Computed values

Crystal & Symmetry & Theory & Result \\
\hline
Ca$_2$Rh$_{12}$Si$_7$ (calcium rhodium silicide) & P$\bar{3}$ & r²SCAN & mean Bader charge (Ca) 1.41 e; mean Bader charge (Rh) -0.71 e; mean Bader charge (Si) 0.82 e \\
La3ZnN & P4/mbm & r2SCAN+rVV10 & mean Bader charge (La) 1.16 e; mean Bader charge (Zn) -1.64 e; mean Bader charge (N) -1.84 e \\
At2 Br1 Y1 & C2/m & r2SCAN+rVV10 & mean Bader charge (Y) 1.96 e; mean Bader charge (At) -0.62 e; mean Bader charge (Br) -0.72 e \\
C$_{36}$H$_{26}$N$_8$ & P$\bar{1}$ & r2SCAN+rVV10 & mean Bader charge (C) 0.23 e; mean Bader charge (H) 0.07 e; mean Bader charge (N) -1.28 e \\
MgZrIn6 & P4/mmm & r²SCAN & mean Bader charge (Mg) 1.48 e; mean Bader charge (Zr) 1.15 e; mean Bader charge (In) -0.44 e \\
B2 Mo1 O6 & C2 & r²SCAN & mean Bader charge (Mo) 2.82 e; mean Bader charge (B) 2.45 e; mean Bader charge (O) -1.29 e \\
RbPbVO$_5$ (rubidium lead vanadium oxide) & C2/c & r²SCAN & mean Bader charge (Rb) 0.87 e; mean Bader charge (Pb) 2.21 e; mean Bader charge (V) 2.27 e; mean Bader charge (O) -1.07 e \\
LiCaVF$_6$ (lithium calcium vanadium fluoride) & P312 & r2SCAN+U & mean Bader charge (Li) 0.92 e; mean Bader charge (Ca) 1.72 e; mean Bader charge (V) 2.12 e; mean Bader charge (F) -0.79 e \\
CrRh3Se4 & P-43m & r²SCAN & mean Bader charge (Cr) 1.00 e; mean Bader charge (Rh) 0.06 e; mean Bader charge (Se) -0.29 e \\
CsAuI$_4$ (cesium gold iodide) & C2/c & r2SCAN+rVV10 & mean Bader charge (Cs) 0.82 e; mean Bader charge (Au) 0.14 e; mean Bader charge (I) -0.24 e \\
Na$_2$NpN$_3$ (sodium neptunium nitride) & C2/m & r²SCAN & mean Bader charge (Na) 0.85 e; mean Bader charge (Np) 2.36 e; mean Bader charge (N) -1.35 e \\
C$_{16}$H$_{12}$F$_3$NO$_4$ & P$\bar{1}$ & r2SCAN+rVV10 & mean Bader charge (C) 0.39 e; mean Bader charge (H) 0.18 e; mean Bader charge (O) -1.25 e; mean Bader charge (N) -1.38 e; mean Bader charge (F) -0.68 e \\
Ta3TeI7 & P3m1 & r2SCAN+rVV10 & mean Bader charge (Ta) 1.27 e; mean Bader charge (Te) -0.53 e; mean Bader charge (I) -0.47 e \\
Mn3SbO8 & P63mc & r2SCAN+U & mean Bader charge (Mn) 1.96 e; mean Bader charge (Sb) 3.03 e; mean Bader charge (O) -1.11 e \\
Fr$_2$K$_3$H$_5$ (francium potassium hydride) & C2/m & r2SCAN+rVV10 & mean Bader charge (Fr) 0.75 e; mean Bader charge (K) 0.78 e; mean Bader charge (H) -0.77 e \\
Ca-Au-Ga-Al compound Ca$_2$Au$_4$Ga$_3$Al & P$\bar{4}$m2 & r²SCAN & mean Bader charge (Ca) 1.46 e; mean Bader charge (Au) -1.40 e; mean Bader charge (Ga) 0.35 e; mean Bader charge (Al) 1.63 e \\